amorphous ternary oxide containing indium and gallium in a mole ratio of 1 to 1, In atom (bonded to 6 O at 2.04 to 2.59 Å), melt-quench model no. 5, without defects | r2SCAN with semicore states (remark: such values missed their lab check, which had only other elements; a learned potential made the glass; the sign means little, as η is near 1) | quadrupole coupling constant C_Q of ¹¹⁵In: -333 MHz
Rh(CH$_{2}$CHCH$_{2}$)(CO)$_{2}$ + Cl$_{2}$ → Rh(CH$_{2}$CHCH$_{2}$)Cl$_{2}$(CO)$_{2}$ (gas phase, oxidative addition) | ωB97X-D3(BJ) | q(Rh) (Hirshfeld, reactant 1): 0.16 e | Cl-Cl bond length (reacting bond, second reactant): 1.98 Å | Cl-Cl Mayer bond order (reacting bond, second reactant): 1.10 | second reactant's Hirshfeld charge on the reaction-site chlorine atom: 0 e